According to r2SCAN meta-GGA, trigonal Mg₃STe₂ in P3̄m1, no. 164 (+1% biaxial strain in the (10-10) plane) has an energy relative to the unstrained cell of 1.657 meV/atom and a mean in-plane stress, positive in tension of 1.119 GPa.
At the PET-MAD-S 1.6 (machine-learned potential) level, cuprite (Cu₂O) (+3% biaxial strain in the (111) plane, other dimensions held) shows an energy relative to the unstrained cell of 17.57 meV/atom and a mean in-plane stress, positive in tension of 6.939 GPa.
At the DFT (PBEsol) level, trigonal Sn₃Ge₈Pb in P3m1, no. 156 (-2.25% biaxial strain in the (11-20) plane, other dimensions held) shows an energy relative to the unstrained cell of 10.85 meV/atom and a mean in-plane stress, positive in tension of -3.087 GPa.
At the DFT (PBEsol) level, Mg2CdHgZn2Te6 in P2 (+2.4% biaxial strain in the (001) plane) shows an energy relative to the unstrained cell of 7.842 meV/atom and a mean in-plane stress, positive in tension of 1.799 GPa.
According to r2SCAN+D3(BJ), monoclinic SO₃ in P2₁/c, no. 14 (+4.5% shear strain between [001] and [010]) has an energy relative to the unstrained cell of 0.697 meV/atom and a shear stress of 0.387 GPa.
At the PET-OMat-S (machine-learned potential) level, MgPb2SnS4 in P2/m (+1.2% uniaxial strain along [100]) shows an energy relative to the unstrained cell of 0.624 meV/atom and a uniaxial stress, positive in tension of 0.692 GPa.
At the DFT (PBEsol) level, triclinic KCaI₂Br in P1, no. 1 (+2% biaxial strain in the (001) plane) shows an energy relative to the unstrained cell of 2.409 meV/atom and a mean in-plane stress, positive in tension of 0.474 GPa.
According to AM05, Ca3AlO in Pm-3m (+0.5% uniaxial strain along [110]) (remark: doubtful: the k-mesh, or the interpolation on it, may be too coarse) has an energy relative to the unstrained cell of 0.135 meV/atom and a uniaxial stress, positive in tension of 0.439 GPa.
According to DFT (PBEsol), rhombohedral Sr₃V₂O₈ in R3̄m, no. 166 (-1.2% biaxial strain in the (0001) plane) has an energy relative to the unstrained cell of 1.683 meV/atom and a mean in-plane stress, positive in tension of -1.663 GPa.
According to MACE-MPA-0+D3(BJ) (machine-learned potential), orthorhombic Ga₂Al₃As₃Sb₂ in Imm2, no. 44 (+3% biaxial strain in the (001) plane, other dimensions held) has an energy relative to the unstrained cell of 18.71 meV/atom and a mean in-plane stress, positive in tension of 3.727 GPa.
According to optB86b-vdW, Ga2Al2As3Sb in C2 (-2% biaxial strain in the (001) plane) has an energy relative to the unstrained cell of 7.501 meV/atom and a mean in-plane stress, positive in tension of -2.450 GPa.
According to r2SCAN+SOC, RbKSb2S4 in C2 (+1.6% biaxial strain in the (001) plane, other dimensions held) has an energy relative to the unstrained cell of 1.684 meV/atom and a mean in-plane stress, positive in tension of 0.510 GPa.
At the DFT-LDA level, alpha-quartz SiO₂ in P3₂21, no. 154 (+0.5% uniaxial strain along [0001]) shows an energy relative to the unstrained cell of 0.001 meV/atom and a uniaxial stress, positive in tension of 0.497 GPa.
According to vdW-DF2, L12 Pd₃Sn in Pm3̄m, no. 221 (+3.6% biaxial strain in the (001) plane) has an energy relative to the unstrained cell of 16.04 meV/atom and a mean in-plane stress, positive in tension of 3.716 GPa.
At the MEAM (force field) level, fcc Pd (-1.5% biaxial strain in the (111) plane) shows an energy relative to the unstrained cell of 6.588 meV/atom and a mean in-plane stress, positive in tension of -5.034 GPa.
According to MEAM (force field), L12 Fe3Pt in Pm-3m (+3% biaxial strain in the (111) plane, other dimensions held) has an energy relative to the unstrained cell of 29.69 meV/atom and a mean in-plane stress, positive in tension of 11.55 GPa.
According to MACE-MPA-0 (machine-learned potential), tetragonal Cu₂InGaTe₄ in I4̄, no. 82 (+2.25% biaxial strain in the (110) plane, other dimensions held) has an energy relative to the unstrained cell of 9.740 meV/atom and a mean in-plane stress, positive in tension of 2.207 GPa.
According to r2SCAN meta-GGA, rhombohedral ScAl₃N₄ in R3m, no. 160 (+0.75% biaxial strain in the (0001) plane) has an energy relative to the unstrained cell of 1.675 meV/atom and a mean in-plane stress, positive in tension of 3.103 GPa.
At the r2SCAN meta-GGA level, tetragonal Pb₄SeTe₃ in P4/mmm, no. 123 (-3% biaxial strain in the (110) plane) shows an energy relative to the unstrained cell of 26.00 meV/atom and a mean in-plane stress, positive in tension of -4.501 GPa.
At the CHGNet 0.3.0 (machine-learned potential) level, hexagonal SrPt₅ in P6/mmm, no. 191 (-1.2% biaxial strain in the (10-10) plane) shows an energy relative to the unstrained cell of 3.517 meV/atom and a mean in-plane stress, positive in tension of -2.419 GPa.
According to r2SCAN+rVV10, tetragonal Ga₄NP₂As in I4̄2m, no. 121 (+1.8% shear strain between [110] and [001]) has an energy relative to the unstrained cell of 1.517 meV/atom and a shear stress of 1.504 GPa.
At the SevenNet-0 (machine-learned potential) level, beta-MoGe₂ (+1.6% uniaxial strain along [001], other dimensions held) shows an energy relative to the unstrained cell of 2.963 meV/atom and a uniaxial stress, positive in tension of 3.664 GPa.
According to PET-MAD-S 1.6 (machine-learned potential), tetragonal Mg₃ZnO₄ in P4/mmm, no. 123 (-4.5% uniaxial strain along [100], other dimensions held) has an energy relative to the unstrained cell of 22.18 meV/atom and a uniaxial stress, positive in tension of -17.76 GPa.
According to r2SCAN+SOC, rhombohedral Mg₂STe in R3m, no. 160 (+3% shear strain between [1-100] and [0001]) has an energy relative to the unstrained cell of 1.028 meV/atom and a shear stress of 0.399 GPa.